First-principles data

formula; space group; system; functional; remark; result
gas-phase ion-pair formation e⁻ + HfCpBr3 → HfCpBr2⁺ + Br⁻ + e⁻; -; -; ωB97M-V//ωB97X-D3(BJ); not checked against measurements; thermochemical threshold at 0 K 7.72 eV
pair of neutral Na and Os atoms in vacuum; -; lowest electronic state found, relative to the separate atoms; scalar-relativistic PBE0; "not checked against measurements; lacks spin-orbit coupling, which matters here"; "pair potential V(r) at r = 0.9 Å 150.5 eV; pair potential V(r) at r = 1 Å 96.82 eV; pair potential V(r) at r = 1.1 Å 62.02 eV; pair potential V(r) at r = 1.2 Å 40.02 eV; pair potential V(r) at r = 1.3 Å 25.83 eV; pair potential V(r) at r = 1.4 Å 16.79 eV"
Al on Hf's site in a stack of monoclinic HfO2(001) between TaC(001) electrodes; -; 8.7 Å from the electrode's outer plane at interface 1, in the monoclinic HfO2, at a site bonded to 7 O, 7.5×10¹³ per cm²; LAK; one site in one model; "stable charge state for E_F at the electrode Fermi level -1 e; electrons donated by the defect to the electrode (Bader) -0.39; Bader charge of the Al atom 2.60 e"
4-atom In cluster on α-cristobalite SiO2(101) with 4.9 F per 100 Å²; -; unreacted with the surface; PBEsol; the same calculation in r2SCAN+rVV10 missed its lab check; energy of the heaped or upright form less the flat-lying form -0.01 eV
gas-phase EI fragmentation pathway SnCl(OH)3 + e⁻ → Sn(OH)3 + Cl⁺ + 2e⁻; -; -; CCSD(T)//ωB97X-D3(BJ); not checked against measurements; thermochemical threshold at 0 K 16.69 eV
Hf0.75Zr0.25O2 (polar orthorhombic Pca2₁) doped with Sr on 3.12% of the cation sublattice and charge-balanced by vacancies on 1.56% of O sites; -; stress-free, one quasi-random Hf23Zr8SrO63 cell; PBEsol; not checked against measurements; direction-averaged optical permittivity 5.17
gas-phase reaction Te(iPr)2 + HF → Te(iPr)F + C3H8; -; -; PBE0-D3(BJ); -; "modulus of the imaginary harmonic frequency of the transition structure 886 cm⁻¹; interatomic distance between fluorine and hydrogen in the transition state, for the bond that breaks 1.362 Å; interatomic distance between tellurium and carbon in the transition state, for the bond that breaks 2.582 Å; interatomic distance between carbon and hydrogen in the transition state, for the bond that forms 1.256 Å; interatomic distance between tellurium and fluorine in the transition state, for the bond that forms 2.281 Å"
gas-phase dissociative ionization e⁻ + MgCp(NHMe) → MgCp⁺ + NHMe + 2 e⁻; -; -; ωB97M-V//ωB97X-D3(BJ); not checked against measurements; thermochemical threshold at 0 K 9.66 eV
hydroxylated monoclinic HfO2(-111), with 2.3 terminal OH and 2.3 bridging OH per nm²; -; "surface O atom (bonded to W of the adsorbate; accepting an H bond from O; 1.0 Å above the adsorbate-free surface's top heavy atom) beside the adsorbed product of the step O-H* + WF6 → O-WF5* + HF, coverage 0.76 per nm²"; r²SCAN+rVV10; the product may have lower forms; "r(O_surf–W_ads) 1.70 Å; hydrogen-bond distance to the H of the donor O–H group 1.92 Å"
*AlF3 → *AlF2 + *F over Rh(111); -; -; RPBE//rev-vdW-DF2; this method puts whole depositions too far uphill; surface reaction energy ΔE, each adsorbate in its own cell 1.09 eV
anatase TiO2:Sc,H (2 Sc replacing Ti, 2 interstitial H, 8-formula-unit cell); -; lowest arrangement found, stress-free, space group P-1, the ideal anatase cell's axes a ≤ b; r²SCAN+rVV10; not checked against measurements; "unit cell parameter a 3.825 Å; unit-cell dimension b 3.825 Å; c 9.795 Å; formula unit volume V_fu 35.82 Å^3; maximum angular distortion of the unit cell from 90° 0.9 deg"
non-crystalline TiO2 with 4.1 surface OH groups per square nanometer; -; "reaction O-[C6H11]* + MoCl5 → O-MoCl4* + [C6H11]Cl at a full inhibitor layer of 3-hexyne (bound by hexyne + H* → C6H11*; 2.7 per nm²), 1.46 nm² cell, gas at 10 Pa"; transition-state theory on rev-vdW-DF2//r²SCAN+rVV10; "not checked against measurements; an unconfirmed saddle; one patch of a glass that a learned potential made; with estimated vibrations"; common logarithm of the forward reaction rate coefficient (per second, from the adsorbed state) at 400 °C 3.9
gaseous Si(CH3)3(OCH(CH2N(CH3)2)(CH3)); -; 10 Pa in 100 Pa of N2; unimolecular rate theory on r²SCAN-D4//PBE0-D3(BJ); "the same calculation in ωB97M-V missed its lab check on main-group rates; faster routes may be missing"; "log₁₀ k_uni,tot (s⁻¹), upper bound for one-step decomposition at T = 100 °C -18.2; log₁₀ k_uni,tot (s⁻¹), upper bound for one-step decomposition at T = 200 °C -9.7; log₁₀ k_uni,tot (s⁻¹), upper bound for one-step decomposition at T = 300 °C -4.2; log₁₀ k_uni,tot (s⁻¹), upper bound for one-step decomposition at T = 400 °C -0.3; lower bound on decomposition temperature T_dec, defined by a total one-step unimolecular rate of 0.01 s⁻¹ 350 °C"
low-density amorphous structure of InGaZnO4 at 4.75 grams per cubic centimetre; -; "In atom (bonded to 5 O; to 6 O without the defect; 2.45 Å from the defect) at an O vacancy (charge 0; the missing O was bonded to 2 In and 1 Zn; nearest metals Zn at 1.6 Å, In at 1.9 Å, In at 2.5 Å, Ga at 3.0 Å and Ga at 3.5 Å)"; r²SCAN; "such values missed their lab check, which had only other elements; a learned potential made the glass"; "QCC C_Q for In-115 118 MHz; η_Q 0.86"
gas-phase dissociative ionization e⁻ + ZrCpMe2 → ZrCpMe⁺ + CH3 + 2 e⁻; -; -; PBE0-D3(BJ)//ωB97X-D3(BJ); not checked against measurements; thermochemical threshold at 0 K 8.63 eV
CH4_ads → CH3_ads + H_ads on aluminum-terminated Al3Ta(110); -; -; rev-vdW-DF2; -; "C-H separation at the saddle point for the dissociating bond 1.61 Å; ν_imag of the transition state (magnitude, slab frozen) 1238 cm⁻¹; net adsorbate charge at the transition state from Bader analysis -0.97 e; E_ZPE(TS) − E_ZPE(IS) -0.16 eV"
otherwise H-covered Si0.25Ge0.75(001)-2×1; -; reaction Cl* + H* → HCl(g) (recombinative desorption) at the two atoms of one dimer (Si-Cl and Si-H), 2.51 nm² cell; HSE06-D3(BJ)//r²SCAN+rVV10 with a ωB97M-V cluster correction; "r2SCAN+rVV10 missed its lab check on barriers; one random arrangement of the alloy"; "activation energy 2.83 eV; reverse reaction barrier relative to the adsorbed product state -0.03 eV; maximum uphill energy along the full pathway through desorption, from any state to any later one 3.09 eV"
interstitial H in amorphous In-Ga-Zn oxide (In:Ga:Zn = 2:1:2); -; mean over samples, Fermi level at the conduction band minimum, against ½H2; HSE06 (relaxed in HSE06); "a learned potential made the glass; not checked against measurements"; "site-minimum formation energy, charge +1 -1.26 eV; lowest formation energy over sites at charge -1, considering only hydride configurations at -1 0.81 eV"
clean (110)-oriented InP surface; -; "reaction Zn(CH3)2(g) → ZnCH3* + CH3* (dissociative adsorption; ZnCH3 goes to the P atom and CH3 to the In atom) at two top atoms that surface each other across a trough (bare In and bare P), 1.47 nm² cell"; transition-state theory on rev-vdW-DF2//r²SCAN+rVV10; r2SCAN+rVV10 missed its lab check on barriers; "log10(rate/s⁻¹) per free site from the gas at 1 Torr, 550 °C 4.5; log10(rate/s⁻¹) per free site from the gas at 1 Torr, 700 °C 4.2; log₁₀ of the first-order rate constant for reaction from the adsorbed state, in s⁻¹, at 400 °C 12.1; log₁₀ of the first-order rate constant for reaction from the adsorbed state, in s⁻¹, at 550 °C 12.3"
gas-phase ion-pair formation e⁻ + HNEt2 → NEt2⁺ (rearranged) + H⁻ + e⁻; -; parent molecule: diethylamine; B2GP-PLYP-D3(BJ)//ωB97X-D3(BJ); not checked against measurements; thermochemical threshold at 0 K 8.43 eV
defect complex V_O + 2 H near the heterointerface of an amorphous HfO2 film on amorphous InGa3Zn2O8; -; 0.2 Å into the amorphous HfO2 from interface 1; HISS; "one site in one model; one charge is only metastable; the passivant doesn't stay bonded at the defect; the same calculation in HSE06 missed its lab check"; (+4/+2) charge transition level above the VBM of amorphous InGa3Zn2O8 3.99 eV
bare W(110); -; "reaction Hthd → C11H19O2* + H* (in which further bonds part too; Hthd = 2,2,6,6-tetramethyl-3,5-heptanedione (enol)), 1.48 nm² cell"; r²SCAN+rVV10; -; "d_TS(C–H) of the bond cleaved in the reaction 1.53 Å; lower bound on ν_imag of the transition state 1113 cm⁻¹; ZPE contribution to the energy of the transition state measured from the separated reactants -0.29 eV"
formation of GeF(SiH3)(OSiH3)2 and SiH4 from HF and Ge(SiH3)2(OSiH3)2 in aqueous solution; -; undissociated molecules at 1 mol/L in pure water, no explicit solvent; r²SCAN-D4/SMD//B3LYP-D4; "checked against only a few measurements; the continuum hydrates HF too weakly"; G(products) − G(reactants) at 25 °C -66.5 kJ mol⁻¹
hexagonal CaHg2; #191; r2SCAN structure; PBEsol + Boltzmann transport with a constant mean free path; not checked against measurements; "relative resistivity change in a transverse magnetic field (orbital effect, averaged over three axes, B times mean free path of 100 T nm) 1.8 %; relative resistivity change in a transverse magnetic field (orbital effect, averaged over three axes, B times mean free path of 1000 T nm) 37 %; orbital Δρ_∥/ρ_0 averaged over three axes at Bℓ = 100 T·nm 0.69 %; orbital Δρ_∥/ρ_0 averaged over three axes at Bℓ = 1000 T·nm 12 %"
gas-phase reaction SiH(CH3)3 → Si(CH3)3 + H; -; -; PBE0-D3(BJ); not checked against measurements; "enthalpy of reaction at 298 K 373.8 kJ mol⁻¹; entropy of reaction at 298 K and 1 bar 120 J/(mol K)"
solid Ti(C11H13N3)(NMe2)2 (C11H13N3 has SMILES CN(Cc1ccc[n-]1)Cc1ccc[n-]1); -; molecular crystal, space group P212121, 4 formula units per primitive cell; rev-vdW-DF2; "this method missed its lab check on differences between like compounds; this functional's sublimation energies depend on the pseudopotentials"; "ΔE_sub (static, no vibrations) 121.4 kJ mol⁻¹; latent heat of sublimation at 298 K, estimated by subtracting 2RT from the static energy 116.5 kJ mol⁻¹; rigid-molecule static sublimation energy (in-crystal molecular geometry) 125.5 kJ mol⁻¹; monomer relaxation energy E(optimized) − E(crystal geometry) -4.1 kJ mol⁻¹"
wurtzite-structure GaN with 16.7% of its cation sites occupied by Gd; -; (0001) film at +2% biaxial strain, one quasi-random Ga40Gd8N48 cell, lowest unconstrained path found for polarization reversal in 48 formula units; r²SCAN+rVV10; 4f levels left out; "volume per cation at the transition state 25.53 Å^3; lattice parameter ratio c/a of the transition-state structure 1.560; calculated band gap (at the transition state) 1.81 eV"
V_O in a-In-Ga-Zn-O (In:Ga:Zn = 3:1:2); -; 168-atom sample no. 2; HSE06 (relaxed in HSE06); "a learned potential made the glass; not checked against measurements"; long-range diffusion barrier relative to the most stable site, q = +2 1.41 eV
acetone adsorbed on hydroxylated α-Al2O3(0001), with 15.3 bridging OH per nm²; -; coverage 0.73 per nm², intact; ωB97M-V//r²SCAN+rVV10; not checked against measurements; adsorption energy, defined as E(adsorbate/surface) − E(surface) − E(free adsorbate) -0.65 eV
HfO2 (polar orthorhombic Pca2₁) doped with Al on 12.5% of the cation sublattice and charge-balanced by vacancies on 3.12% of O sites; -; stress-free, one quasi-random Hf28Al4O62 cell, single domain, axis 1 the long one and 3 along the polarization as counted from fluorite; LDA; "not checked against measurements; a more distorted form of the stress-free polar phase is lower"; effective piezoelectric coefficient d33,f of a clamped film along c -5.83 pm/V
Si3Ge (P-4m2) with In on 1.56% of the Ge sites (1.9×10²⁰ cm⁻³); -; ordered alloy, periodic array of neutral dopants, at the undoped r2SCAN lattice, no spin-orbit coupling; LAK on r²SCAN geometries; the same calculation in HSE06 missed its lab check; "optical effective mass of the undoped host at the same hole concentration in the rigid-band approximation 0.328 m₀; unscreened plasma energy E_p for an equal density of holes in the frozen band structure of the undoped crystal 0.890 eV"
N on O's site in amorphous In-Zn oxide (In:Zn = 1:5); -; at an O site originally bonded to Zn at 1.95 Å, Zn at 1.96 Å, Zn at 1.96 Å, Zn at 2.01 Å, Fermi level at the conduction band minimum, against ½N2 and ½O2; HISS; "a learned potential made the glass; not checked against measurements, and a related check on crystals missed; one site in one model"; "defect formation energy, q = +1 5.94 eV; defect formation energy, q = -1 3.76 eV"